Task: estimate the r2SCAN meta-GGA result for a neutral vacant N site (Va_{N}) in monoclinic Zr5ScN4 [#12] (nitrogen chemical potential at its upper limit).
Answer: E_f 4.2 eV

Task: estimate the r2SCAN+rVV10 result for the (11-1) surface of monoclinic HfO2 [P21/c].
Answer: VBM depth below vacuum 6.8 eV

Q: What does HSE06 hybrid DFT give for trigonal ReZr5Ba24O36 [#147]?
A: The computed E_gap is 2.5 eV.

Q: What does HSE06 hybrid DFT give for monoclinic ZnCu2GeTe2S2 [#5]?
A: The computed E_gap is 1.1 eV.

Q: What does r2SCAN meta-GGA give for hexagonal GaNi2Pu [#194]?
A: The mean atomic volume is 17 Å³/atom.

Task: estimate the r2SCAN+U result for triclinic FeMg14CaSi8O32 [#2].
Answer: computed E_gap 3.5 eV

Task: estimate the r2SCAN meta-GGA result for a neutral vacant O site (Va_{O}) in hexagonal GaInZn2O5 [#194].
Answer: change in net spin moment caused by a single vacancy 0.00 μB

Task: estimate the r2SCAN meta-GGA result for monoclinic Nb15PbN20 [#8].
Answer: heat of formation -1.0 eV per atom